1. ScGa3C3(11-20) (P-6m2), 5.1-Å-thick slab: r2SCAN nearest-neighbor distance averaged over all atoms 1.984 Å, slab thickness d between the centres of the outermost atoms 3.789 Å, minimum interatomic distance 1.885 Å
2. SrZn2Sb2(11-20) (P-3m1), 9.1-Å-thick slab: PBE nearest-neighbor distance averaged over all atoms 2.812 Å, slab thickness d between the centres of the outermost atoms 7.278 Å, minimum interatomic distance 2.663 Å